First-principles data

Q: What does r2SCAN give for Au₂CuSn₃ [R3̄c] (P = 1.5 GPa) (remark: doubtful: the average over energy may be far from the value at the Fermi level itself, and can even change the other way)?
A: The density of states within about 0.4 eV of the Fermi energy is 0.328 states/eV per atom.

Task: estimate the optB88-vdW result for Al2B4N5P [P3m1] (remark: doubtful: the k-mesh, or the interpolation on it, may be too coarse).
Answer: density of states within about 0.4 eV of the Fermi energy 0.165 states/eV per atom

Q: What does PBE give for HfTi3Si4 [Pmn21] (-1.5% biaxial strain in the (001) plane) (remark: doubtful: the average over energy may be far from the value at the Fermi level itself, and can even change the other way)?
A: The density of states within about 0.4 eV of the Fermi energy is 0.346 states/eV per atom.

Q: What does PBEsol give for ZrNb₃O₈ [C222]?
A: The density of states within about 0.4 eV of the Fermi energy is 0.385 states/eV per atom.

Q: What does PBEsol give for In2Ga [Cmmm]?
A: The density of states within about 0.4 eV of the Fermi energy is 0.423 states/eV per atom and the ΔE vs. Fmmm order is 11.45 meV/atom.

Task: estimate the PBEsol result for TaNbC2 [P-6] (-2.4% biaxial strain in the (0001) plane, other dimensions held) (remark: doubtful: the cell may not be fully relaxed).
Answer: density of states within about 0.4 eV of the Fermi energy 0.504 states/eV per atom, E_strained − E_unstrained 24.63 meV/atom and average in-plane stress (tensile positive) -13.78 GPa

Q: What does r²SCAN+rVV10 give for ScB5N6 [P-6m2] (on the lattice of AlB5N6)?
A: The density of states within about 0.4 eV of the Fermi energy is 0.074 states/eV per atom.

Q: What does PBE give for Fe2OF3 [Amm2] (remark: doubtful)?
A: The density of states within about 0.4 eV of the Fermi energy is 0.623 states/eV per atom, the spin polarisation of the electronic states near the Fermi level is -72.60 % and the largest on-site spin moment is 3.950 Bohr magnetons.

Q: What does PBE give for TaCoCu [Cmcm] ([001]–[010] shear strain: +1.5%)?
A: The density of states within about 0.4 eV of the Fermi energy is 1.154 states/eV per atom, the spin polarisation of the electronic states near the Fermi level is -3.30 % and the largest on-site spin moment is 0.913 Bohr magnetons.

Task: estimate the revTPSS result for RuCo₂Ni₂Si₁₀ [I4mm] (P = 12 GPa).
Answer: density of states within about 0.4 eV of the Fermi energy 0.251 states/eV per atom

Task: estimate the PW91 result for Hf₃Co₂Si₃ [Cmcm] ((001) biaxial strain, ε = +2%).
Answer: density of states within about 0.4 eV of the Fermi energy 0.723 states/eV per atom

Task: estimate the PBEsol+U result for HfWNb2O8 [Cmm2].
Answer: density of states within about 0.4 eV of the Fermi energy 0.425 states/eV per atom

Q: What does TPSS give for TiRuO₄ [P2₁/c]?
A: The density of states within about 0.4 eV of the Fermi energy is 0.467 states/eV per atom, the spin polarisation of the electronic states near the Fermi level is -54.37 % and the largest on-site spin moment is 0.996 Bohr magnetons.

Task: estimate the LAK result for RuCoNi₂Si₈ [R3m] (P = 6 GPa).
Answer: density of states within about 0.4 eV of the Fermi energy 0.230 states/eV per atom

Q: What does LDA give for VTaO4 [I-4m2] (no spin)?
A: The density of states within about 0.4 eV of the Fermi energy is 0.493 states/eV per atom.

Q: What does r2SCAN give for RhCo [R3̄m]?
A: The density of states within about 0.4 eV of the Fermi energy is 1.201 states/eV per atom and the largest on-site spin moment is 2.127 Bohr magnetons.